First-principles data

1. Rb2SrOsO6 (Fm-3m): GGA-PBEsol (remark: doubtful) directionally averaged hole effective mass (harmonic mean) 2.818 m_0
2. Cs2MgSnTe4 (I-42m): DFT-LDA directionally averaged hole effective mass (harmonic mean) 0.459 m_0